We ran r2SCAN on a neutral boron interstitial in intermetallic Mg2RuPt9 [P4/mmm] (24 atoms per supercell) and found that its electronic DOS in a window of about ±0.4 eV centered on the Fermi energy is 0.832 states/eV per atom.
When platinum on the palladium site in La2PdAs2 (lanthanum palladium arsenide) [P63/mmc] (1 out of 6) is calculated with HSE06, the electronic DOS in a window of about ±0.4 eV centered on the Fermi energy is 0.148 states/eV per atom.
When neutral interstitial gallium in intermetallic Hf2In4Ga [P4/mbm] (28 atoms per supercell) is calculated with r2SCAN, the electronic DOS in a window of about ±0.4 eV centered on the Fermi energy is 0.374 states/eV per atom.
We ran HISS on Co substituting for Ni (5-fold site) in Sr2CuNi3Sb4 [C222] (1 in 9) and found that its electronic DOS in a window of about ±0.4 eV centered on the Fermi energy is 0.366 states/eV per atom.
When palladium on the nickel site in L10 NiPt [P4/mmm] (1 out of 16) is calculated with HSE06 (remark: doubtful: the run may have ended in a false, metastable or unconverged electronic or spin state), the electronic DOS in a window of about ±0.4 eV centered on the Fermi energy is 0.341 states/eV per atom, the spin polarization P close to the Fermi level is -31.52 %, the total spin moment ms of the cell is 24.9 μB and the largest local magnetic moment (spin contribution) is 1.444 μB.
We ran GFN1-xTB (tight binding) on 1T-niobium diselenide and found that its electronic DOS in a window of about ±0.4 eV centered on the Fermi energy is 1.031 states/eV per atom.
We ran PBEsol on tungsten on the molybdenum site (next to 8 Mo and 4 Ru) in intermetallic Mo5Ru8Co [Cm] (1 out of 15) and found that its electronic DOS in a window of about ±0.4 eV centered on the Fermi energy is 0.993 states/eV per atom.
We ran SOGGA11 on intermetallic Ga2SnBi2 [I4/mmm] and found that its electronic DOS in a window of about ±0.4 eV centered on the Fermi energy is 0.525 states/eV per atom.